We ran PBE0-D3(BJ)/SMD//B3LYP-D4 on Ge-Ge scission by HF₂⁻(aq) (Ge model cluster: GeH(GeH₃)(OH)-GeH₃) (3 more waters included explicitly, 1 mol dm⁻³ etchant, proceeds directly with no adduct) (remark: this method missed its lab check; ωB97M-V's barriers for Ge and SiGe are far above those from measured etch rates) and found that its largest free energy barrier at 25 °C measured from the reactants or any preceding minimum is 124.6 kJ/mol and its log10 of the Eyring rate constant per bond (s⁻¹) at 25 °C and 1 M etchant is -9.0. When the aqueous cleavage of the Si-Si bond of Si(AsH2)(SiH3)(OH)-SiH3 (a cluster model of silicon with arsenic) by F⁻ (explicit solvation by 3 further H2O, 1 mol dm⁻³ etchant, associative mechanism as an alternative to the lowest route found) is calculated with r2SCAN-D4/SMD//B3LYP-D4 (remark: this method missed its lab check), the largest free energy barrier at 25 °C measured from the reactants or any preceding minimum is 69.7 kJ/mol.